Computed values

1. molybdenum thermal ALD on Mo(110), metal precursor MoO2Br2, co-reactant 1,3-C6H8 (1,3-cyclohexadiene), doses: 10 Pa for 2 s then 100 Pa for 10 s, with 5 s purges, chd: 1,3-cyclohexadiene: a mean-field microkinetic model on r2SCAN+rVV10//rev-vdW-DF2 (worse than guessing on published processes) (remark: this model missed its lab check; saturation is unsure, as dense layers rebuild the surface; no growth of Mo; that may be false, as this functional puts deposition too far uphill) net GPC (Mo, 200 °C) 0.00 atoms/nm², net GPC (Mo, 300 °C) 0.00 atoms/nm²